With HISS, we obtain for the (10-10) surface of Pb2SnS2Se [P-3m1] (10.9 Å film) a computed E_gap of 1.27 eV.
Calculations on Sn substituting for Sb in Bi2Sb2STe5 [P-1] (1 in 6) with r2SCAN+D3(BJ) yield an energy of substitution of -0.13 eV.
Calculations on a Ni_{Co} center in Fe3CoP4 [Pm, #6] (1 in 4) with GGA-PBEsol yield a DOS within ~0.4 eV of E_F of 0.528 states/eV per atom, a total spin magnetic moment of the cell of 1.146 μ_B and a highest spin magnetic moment among all atomic sites of 0.380 μ_B.
Calculations on Sn2Ge3STe4 [Cm] with PET-MAD-S 1.6 (machine-learned potential) yield an enthalpy of formation of -0.14 eV atom⁻¹.